[r2SCAN+rVV10] short-circuited TiN(111)/Hf0.5Zr0.5O2(001)/TiN(111) capacitor with a polar Pca2_1 film and Ti-terminated electrodes, 8 cation planes thick, ordered alloy, rock-salt TiN strained to fit the film, abrupt single-domain model, polarization counted from cubic fluorite, with V in place of all the outermost cations and 1/2 O added for each outermost cation at its top interface, polarized away from the top interface, planes counted from the interface that the polarization points away from (remark: not checked against measurements; some inner layers became distorted): layer-resolved out-of-plane cation–anion polar shift (cation layer 7) = 0.12 Å
[r2SCAN+rVV10] tetragonal (P4mm) PbZr0.5Ti0.5O3(001) sandwiched between short-circuited Ni(001) electrodes, 17 cation planes thick, ending in (Zr,Ti)O2, ordered alloy, fcc Ni strained to fit the film, abrupt single-domain model, planes counted from the interface that the polarization points away from (remark: not checked against measurements): layer-resolved out-of-plane cation–anion polar shift (cation layer 7) = 0.30 Å, layer-resolved out-of-plane cation–anion polar shift (cation layer 8) = 0.39 Å, layer-resolved out-of-plane cation–anion polar shift (cation layer 9) = 0.30 Å, layer-resolved out-of-plane cation–anion polar shift (cation layer 10) = 0.40 Å, layer-resolved out-of-plane cation–anion polar shift (cation layer 11) = 0.30 Å, layer-resolved out-of-plane cation–anion polar shift (cation layer 12) = 0.39 Å
[r2SCAN+rVV10] W(110)/w-Al0.67Sc0.33N(0001)/W(110) capacitor in short circuit, 8 cation planes thick, ordered alloy with zigzag chains of the rarer cation, bcc W strained to fit the film, abrupt single-domain model, with 1/3 N added for each outermost cation at its top interface, polarized toward the top interface, planes counted from the interface that the polarization points away from (remark: not checked against measurements): layer-resolved out-of-plane cation–anion polar shift (cation layer 7) = 0.51 Å, layer-resolved out-of-plane cation–anion polar shift (cation layer 8) = 0.56 Å
[r2SCAN+rVV10] (0001)-oriented wurtzite Ga0.67Sc0.33N between short-circuited nitrogen-terminated HfN(111) electrodes, 8-cation-plane alloy film, zigzag-chain minority-cation order, HfN (rock salt) strained to match, abrupt contacts, single-domain state, planes indexed from the contact P points away from (remark: not checked against measurements; an electrode reconstructed): layer-resolved out-of-plane cation–anion polar shift (cation layer 7) = 0.53 Å, layer-resolved out-of-plane cation–anion polar shift (cation layer 8) = 0.53 Å
[r2SCAN+rVV10] a shorted capacitor of wurtzite AlN (0001) between O-ended IrO2(101) electrodes, 8 cation planes thick, rutile IrO2 strained to fit the film, single domain, polarized from bottom to top, with one N vacancy in the outermost layer at the bottom interface, one per 50 Å², neutral cell, planes counted from the interface that the polarization points away from (remark: not checked against measurements; an electrode reconstructed): layer-resolved out-of-plane cation–anion polar shift (cation layer 7) = 0.59 Å, layer-resolved out-of-plane cation–anion polar shift (cation layer 8) = 0.59 Å
[r2SCAN+rVV10] a shorted capacitor of wurtzite Al0.86Sc0.14N (0001) between Ta-ended TaN(111) electrodes, 8 cation planes thick, ordered alloy with zigzag chains of the rarer cation, rock-salt TaN strained to fit the film, abrupt single-domain model, planes counted from the interface that the polarization points away from (remark: not checked against measurements; an electrode reconstructed): layer-resolved out-of-plane cation–anion polar shift (cation layer 7) = 0.58 Å, layer-resolved out-of-plane cation–anion polar shift (cation layer 8) = 0.58 Å
[r2SCAN+rVV10] Mo(110)/w-Al0.67Sc0.33N(0001)/Mo(110) capacitor in short circuit, 8 cation planes thick, ordered alloy with zigzag chains of the rarer cation, bcc Mo strained to fit the film, single domain, with Y in place of all the outermost cations at its top interface, polarized toward the top interface, planes counted from the interface that the polarization points away from (remark: not checked against measurements; an interface reacted): layer-resolved out-of-plane cation–anion polar shift (cation layer 7) = 0.52 Å, layer-resolved out-of-plane cation–anion polar shift (cation layer 8) = 0.41 Å
[r2SCAN+rVV10] wurtzite GaN (0001) film sandwiched between short-circuited LaO-terminated LaNiO3(001) electrodes, 8 cation planes thick, cubic perovskite LaNiO3 strained to fit the film, single domain, planes counted from the interface that the polarization points away from (remark: not checked against measurements; an electrode reconstructed; an interface reacted): layer-resolved out-of-plane cation–anion polar shift (cation layer 7) = 0.63 Å, layer-resolved out-of-plane cation–anion polar shift (cation layer 8) = 0.61 Å